First-principles data

formula; space group; case; method; theoretical smallest direct gap [eV]
Sn2CdMgO6; R3; (0001)-plane biaxial strain: +1%, cell clamped out of plane; DFT-r2SCAN; 2.339